Relaxed structures from a DFT study of these cases:
- H2O adsorbed on a full inhibitor layer of 1,2,4-triazole (bound by triazole + NH2* → C2H2N3* + NH3; 3.4 per nm²) on amorphous Si3N4 with 4.3 NH2 and 4.3 NH per nm²
- the reaction C2H2N3* + H2O → triazole + OH* at a full inhibitor layer of 1,2,4-triazole (bound by triazole + NH2* → C2H2N3* + NH3; 3.4 per nm²) on amorphous Si3N4 with 4.3 NH2 and 4.3 NH per nm²

They can include metastable forms and reference structures, such as a clean host or a free molecule. Learned potentials proposed many of the starting structures, and made any amorphous part.

A slab (C8H30N54OSi31), relaxed in r2SCAN+rVV10 with the first 39 atoms held:
124
Lattice="10.7284 0 0 0.5929 10.8538 0 0 0 27.5" pbc="T T F"
H 2.188 4.547 6
H 5.754 2.33 6.18
H 10.494 4.261 6.169
H 3.997 7.335 6.398
H 6.981 8.052 6.417
H 3.483 2.948 6.589
H 6.258 10.457 6.727
H 5.228 4.859 6.786
Si 1.007 4.577 6.898
H 1.956 8.568 7.009
H 10.335 1.802 7.178
N 3.734 6.919 7.282
Si 5.192 1.868 7.478
N 3.711 2.662 7.536
N 8.811 6.255 7.483
H 2.967 10.382 7.474
N 5.474 0.144 7.553
H 8.732 0.884 7.605
H 11.187 8.916 7.608
N 0.959 6.191 7.706
Si 7.428 7.49 7.714
N 8.138 0.096 7.828
Si 4.791 5.75 7.882
Si 2.231 7.385 7.867
N 10.335 8.554 8.019
N 1.193 3.546 8.275
Si 10.277 6.88 8.401
N 3.258 10.443 8.433
Si 10.619 2.415 8.501
N 6.178 6.616 8.522
Si 6.697 0.455 8.707
N 6.376 2.136 8.839
Si 2.889 3.427 8.774
Si 9.291 9.658 8.783
Si 8.696 4.95 8.914
N 7.897 8.588 8.904
N 9.094 3.269 8.985
N 3.942 4.813 9.137
N 2.371 7.853 9.543
Si 2.257 0.801 9.608
N 0.543 1.153 9.587
Si 3.465 9.269 9.644
Si 7.483 3.033 9.845
N 9.796 5.966 9.787
N 7.275 4.748 9.899
N 3.086 2.266 9.988
N 4.97 8.642 10.008
Si 6.622 8.932 10.013
Si 6.411 6.205 10.221
N 7.12 10.534 10.336
N 9.69 10.516 10.305
Si 3.934 5.082 10.824
N 3.404 10.574 10.795
Si 10.566 0.24 10.946
Si 1.972 7.106 11.114
N 6.976 7.63 11.122
N 5.004 6.284 11.246
N 2.312 5.354 11.28
N 7.727 2.446 11.477
Si 10.032 5.772 11.451
Si 8.461 10.329 11.475
Si 3.656 2.447 11.606
N 4.653 3.785 11.633
Si 4.712 7.953 11.637
N 11.113 7.067 11.747
N 1.02 9.697 11.729
N 10.506 4.132 11.832
N 4.721 1.235 12.184
N 3.043 8.003 12.153
N 10.446 1.381 12.297
Si 9.391 2.795 12.324
Si 1.432 4.238 12.288
N 8.979 8.856 12.29
Si 4.286 10.71 12.269
Si 10.659 8.592 12.433
Si 6.421 1.674 12.498
N 2.203 2.716 12.541
N 8.691 6.022 12.486
Si 7.97 7.526 12.482
H 4.949 4.054 12.582
N 5.16 9.276 12.714
N 7.353 0.31 12.882
H 6.108 9.501 12.984
Si 1.259 1.417 13.197
H 8.561 5.31 13.206
Si 2.176 9.282 13.151
N 2.301 0.038 13.31
H 7.887 10.567 13.704
N 8.947 3.378 13.862
N 1.502 5.051 13.899
H 3.506 5.77 13.884
N 0.722 8.779 13.946
N 6.192 2.468 14.103
N 7.154 7.676 14.061
H 6.075 5.845 14.238
N 5.57 3.664 14.318
H 9.688 3.855 14.376
C 2.56 5.701 14.399
H 8.347 2.869 14.49
H 4.133 8.807 14.537
C 6.29 6.823 14.648
H 0.688 8.161 14.742
N 0.468 5.179 14.78
O 3.183 8.786 14.753
N 7.231 8.806 14.836
N 0.816 1.804 14.859
H 9.731 0.733 15.209
H 2.978 7.917 15.189
C 6.302 1.851 15.308
H 6.757 0.881 15.433
C 10.543 1.309 15.627
C 5.361 3.683 15.626
N 2.275 6.276 15.556
N 1.717 2.432 15.682
C 0.978 5.911 15.75
N 5.798 7.326 15.766
C 6.408 8.538 15.835
H 4.888 4.523 16.114
N 5.803 2.587 16.28
H 0.403 6.192 16.619
H 6.245 9.238 16.641
N 10.721 1.606 16.895
C 1.169 2.292 16.871
H 1.633 2.699 17.757

A slab (C8H30N54OSi31), relaxed in r2SCAN+rVV10 with the first 39 atoms held:
124
Lattice="10.7284 0 0 0.5929 10.8538 0 0 0 27.5" pbc="T T F"
H 2.188 4.547 6
H 5.754 2.33 6.18
H 10.494 4.261 6.169
H 3.997 7.335 6.398
H 6.981 8.052 6.417
H 3.483 2.948 6.589
H 6.258 10.457 6.727
H 5.228 4.859 6.786
Si 1.007 4.577 6.898
H 1.956 8.568 7.009
H 10.335 1.802 7.178
N 3.734 6.919 7.282
Si 5.192 1.868 7.478
N 3.711 2.662 7.536
N 8.811 6.255 7.483
H 2.967 10.382 7.474
N 5.474 0.144 7.553
H 8.732 0.884 7.605
H 11.187 8.916 7.608
N 0.959 6.191 7.706
Si 7.428 7.49 7.714
N 8.138 0.096 7.828
Si 4.791 5.75 7.882
Si 2.231 7.385 7.867
N 10.335 8.554 8.019
N 1.193 3.546 8.275
Si 10.277 6.88 8.401
N 3.258 10.443 8.433
Si 10.619 2.415 8.501
N 6.178 6.616 8.522
Si 6.697 0.455 8.707
N 6.376 2.136 8.839
Si 2.889 3.427 8.774
Si 9.291 9.658 8.783
Si 8.696 4.95 8.914
N 7.897 8.588 8.904
N 9.094 3.269 8.985
N 3.942 4.813 9.137
N 2.371 7.853 9.543
Si 2.259 0.802 9.609
N 0.544 1.147 9.578
Si 3.473 9.269 9.64
Si 7.488 3.03 9.844
N 9.797 5.961 9.787
N 7.273 4.74 9.894
N 3.079 2.271 9.996
N 4.973 8.646 10.027
Si 6.634 8.922 10.035
Si 6.423 6.201 10.216
N 7.119 10.533 10.334
N 9.682 10.512 10.311
Si 3.937 5.092 10.824
N 3.413 10.575 10.797
Si 10.559 0.24 10.932
Si 1.953 7.092 11.105
N 7.041 7.59 11.078
N 5.01 6.294 11.246
N 2.308 5.348 11.273
N 7.743 2.452 11.476
Si 10.017 5.772 11.455
Si 8.449 10.335 11.489
Si 3.661 2.456 11.611
N 4.648 3.8 11.642
Si 4.676 7.95 11.633
N 11.099 7.068 11.742
N 1.016 9.692 11.707
N 10.507 4.135 11.839
N 4.731 1.256 12.189
N 3.022 7.974 12.162
Si 4.339 10.705 12.247
N 10.468 1.376 12.282
Si 9.404 2.784 12.33
Si 1.433 4.239 12.289
N 8.968 8.863 12.315
Si 10.646 8.593 12.435
Si 6.44 1.68 12.506
N 8.69 6.026 12.508
Si 7.949 7.532 12.489
N 2.213 2.716 12.567
H 4.932 4.061 12.595
N 5.262 9.287 12.599
N 7.388 0.339 12.896
Si 2.172 9.288 13.069
Si 1.26 1.397 13.191
N 2.334 0.015 13.319
H 8.583 5.341 13.253
H 5.393 9.163 13.597
H 7.806 10.548 13.665
N 8.986 3.32 13.892
N 1.526 5.067 13.9
H 3.518 5.831 13.869
N 0.761 8.773 13.925
N 6.215 2.461 14.118
N 7.129 7.637 14.069
H 9.729 3.85 14.348
H 6.29 5.689 14.31
N 5.503 3.596 14.367
C 2.579 5.736 14.392
H 8.635 2.64 14.551
C 6.436 6.678 14.721
H 0.752 8.139 14.707
N 0.502 5.166 14.798
O 3.311 8.752 14.786
N 0.882 1.827 14.87
N 7.15 8.759 14.861
C 6.502 1.892 15.313
H 3.027 7.933 15.271
H 7.074 0.982 15.406
H 3.229 9.498 15.392
H 2.641 2.884 15.477
N 10.527 1.336 15.553
N 2.296 6.288 15.563
C 5.426 3.638 15.691
C 1.705 2.429 15.766
C 1.009 5.898 15.77
N 6.002 7.104 15.892
C 6.466 8.378 15.927
H 4.941 4.456 16.207
N 6.026 2.604 16.318
H 0.442 6.152 16.652
C 10.773 1.703 16.795
H 6.306 9.046 16.761
N 1.209 2.381 16.983
H 10.085 1.48 17.596

A slab (C8H28N54Si31), relaxed in r2SCAN+rVV10 with the first 39 atoms held:
121
Lattice="10.7284 0 0 0.5929 10.8538 0 0 0 27.5" pbc="T T F"
H 2.188 4.547 6
H 5.754 2.33 6.18
H 10.494 4.261 6.169
H 3.997 7.335 6.398
H 6.981 8.052 6.417
H 3.483 2.948 6.589
H 6.258 10.457 6.727
H 5.228 4.859 6.786
Si 1.007 4.577 6.898
H 1.956 8.568 7.009
H 10.335 1.802 7.178
N 3.734 6.919 7.282
Si 5.192 1.868 7.478
N 3.711 2.662 7.536
N 8.811 6.255 7.483
H 2.967 10.382 7.474
N 5.474 0.144 7.553
H 8.732 0.884 7.605
H 11.187 8.916 7.608
N 0.959 6.191 7.706
Si 7.428 7.49 7.714
N 8.138 0.096 7.828
Si 4.791 5.75 7.882
Si 2.231 7.385 7.867
N 10.335 8.554 8.019
N 1.193 3.546 8.275
Si 10.277 6.88 8.401
N 3.258 10.443 8.433
Si 10.619 2.415 8.501
N 6.178 6.616 8.522
Si 6.697 0.455 8.707
N 6.376 2.136 8.839
Si 2.889 3.427 8.774
Si 9.291 9.658 8.783
Si 8.696 4.95 8.914
N 7.897 8.588 8.904
N 9.094 3.269 8.985
N 3.942 4.813 9.137
N 2.371 7.853 9.543
Si 2.257 0.801 9.608
N 0.536 1.149 9.573
Si 3.479 9.262 9.64
Si 7.491 3.031 9.842
N 9.802 5.958 9.788
N 7.274 4.741 9.893
N 3.081 2.267 9.993
N 4.978 8.656 10.047
Si 6.633 8.92 10.034
Si 6.416 6.198 10.214
N 7.109 10.53 10.342
N 9.65 10.526 10.316
Si 3.941 5.087 10.822
N 3.401 10.569 10.799
Si 10.525 0.275 10.914
Si 1.973 7.076 11.109
N 7.03 7.592 11.092
N 5 6.298 11.212
N 2.317 5.344 11.281
N 7.755 2.451 11.472
Si 10.031 5.759 11.457
Si 8.432 10.326 11.504
Si 3.667 2.466 11.61
N 4.661 3.801 11.633
N 0.961 9.69 11.628
N 11.111 7.062 11.74
Si 4.712 7.941 11.666
N 10.525 4.124 11.839
N 4.743 1.262 12.169
N 3.036 8.001 12.154
Si 4.361 10.715 12.232
N 10.472 1.367 12.298
Si 9.414 2.791 12.339
Si 1.447 4.242 12.319
Si 10.647 8.569 12.44
N 8.964 8.853 12.367
Si 6.439 1.713 12.494
N 8.716 6.023 12.513
Si 7.935 7.501 12.501
N 2.218 2.706 12.551
H 5.009 4.093 12.565
N 5.275 9.309 12.618
N 7.381 0.36 12.903
Si 2.136 9.365 12.863
Si 1.291 1.399 13.206
H 8.535 5.299 13.209
N 2.945 10.839 13.303
H 5.289 9.159 13.621
H 7.764 10.591 13.672
N 8.992 3.349 13.882
N 1.532 5.053 13.916
N 0.86 8.796 13.887
H 3.567 5.715 13.985
N 6.217 2.556 14.06
N 7.069 7.618 14.055
N 5.763 3.834 14.207
N 5.813 7.115 14.26
H 9.723 3.864 14.378
H 8.402 2.844 14.522
C 2.613 5.624 14.486
H 0.979 8.115 14.625
N 0.502 5.107 14.813
N 0.871 1.766 14.869
C 7.447 8.267 15.182
H 9.745 0.783 15.261
C 6.298 2.006 15.299
H 8.414 8.738 15.285
H 6.626 0.993 15.481
C 5.612 3.961 15.514
C 5.526 7.506 15.494
C 10.596 1.313 15.661
N 1.821 2.35 15.671
N 2.344 6.059 15.704
C 1.04 5.71 15.858
H 5.253 4.874 15.961
H 4.574 7.273 15.955
N 6.506 8.218 16.104
N 5.936 2.862 16.231
H 0.475 5.899 16.758
N 0.092 1.596 16.923
C 1.298 2.228 16.873
H 1.802 2.611 17.747

A slab (C6H27N51OSi31), relaxed in r2SCAN+rVV10 with the first 39 atoms held:
116
Lattice="10.7284 0 0 0.5929 10.8538 0 0 0 27.5" pbc="T T F"
H 2.188 4.547 6
H 5.754 2.33 6.18
H 10.494 4.261 6.169
H 3.997 7.335 6.398
H 6.981 8.052 6.417
H 3.483 2.948 6.589
H 6.258 10.457 6.727
H 5.228 4.859 6.786
Si 1.007 4.577 6.898
H 1.956 8.568 7.009
H 10.335 1.802 7.178
N 3.734 6.919 7.282
Si 5.192 1.868 7.478
N 3.711 2.662 7.536
N 8.811 6.255 7.483
H 2.967 10.382 7.474
N 5.474 0.144 7.553
H 8.732 0.884 7.605
H 11.187 8.916 7.608
N 0.959 6.191 7.706
Si 7.428 7.49 7.714
N 8.138 0.096 7.828
Si 4.791 5.75 7.882
Si 2.231 7.385 7.867
N 10.335 8.554 8.019
N 1.193 3.546 8.275
Si 10.277 6.88 8.401
N 3.258 10.443 8.433
Si 10.619 2.415 8.501
N 6.178 6.616 8.522
Si 6.697 0.455 8.707
N 6.376 2.136 8.839
Si 2.889 3.427 8.774
Si 9.291 9.658 8.783
Si 8.696 4.95 8.914
N 7.897 8.588 8.904
N 9.094 3.269 8.985
N 3.942 4.813 9.137
N 2.371 7.853 9.543
Si 2.259 0.797 9.615
N 0.537 1.145 9.573
Si 3.48 9.261 9.634
Si 7.492 3.031 9.838
N 9.802 5.957 9.786
N 7.272 4.739 9.888
N 3.08 2.265 9.996
N 4.978 8.642 10.019
Si 6.638 8.917 10.034
Si 6.426 6.202 10.217
N 7.101 10.53 10.345
N 9.64 10.529 10.319
Si 3.939 5.088 10.822
N 3.418 10.562 10.803
Si 10.519 0.27 10.911
Si 1.961 7.078 11.108
N 7.039 7.591 11.079
N 5.01 6.288 11.24
N 2.314 5.345 11.284
N 7.754 2.458 11.468
Si 10.018 5.766 11.457
Si 8.422 10.326 11.512
Si 3.659 2.458 11.617
N 4.655 3.793 11.627
Si 4.708 7.945 11.628
N 0.953 9.685 11.624
N 11.101 7.065 11.743
N 10.515 4.126 11.836
N 3.037 7.999 12.145
N 4.739 1.26 12.198
N 10.471 1.364 12.292
Si 9.415 2.788 12.334
Si 1.436 4.244 12.317
Si 4.369 10.699 12.253
Si 10.624 8.572 12.446
N 8.937 8.856 12.375
Si 6.438 1.735 12.492
H 5.012 4.104 12.544
N 8.7 6.022 12.507
Si 7.895 7.499 12.537
N 2.211 2.708 12.559
N 5.281 9.28 12.608
N 7.376 0.381 12.912
Si 2.128 9.36 12.858
Si 1.286 1.393 13.203
H 8.557 5.296 13.208
N 2.939 10.834 13.303
H 5.513 9.099 13.578
H 7.794 10.617 13.692
N 9.001 3.323 13.889
N 1.498 5.053 13.916
O 6.997 7.558 13.918
N 0.853 8.801 13.883
N 6.22 2.652 14.034
H 3.531 5.686 14.025
N 5.843 3.96 14.159
H 6.86 6.706 14.342
H 9.73 3.858 14.369
H 8.478 2.765 14.542
C 2.569 5.616 14.511
H 0.956 8.141 14.642
N 0.448 5.131 14.785
N 0.853 1.743 14.869
H 9.777 0.663 15.234
C 6.27 2.126 15.281
H 6.545 1.101 15.479
C 5.695 4.116 15.466
C 10.587 1.246 15.645
N 1.756 2.382 15.682
N 2.278 6.067 15.716
C 0.967 5.738 15.837
H 5.366 5.051 15.898
N 5.961 3.016 16.202
H 0.379 5.948 16.718
N 10.771 1.552 16.909
C 1.216 2.245 16.875
H 1.681 2.662 17.755
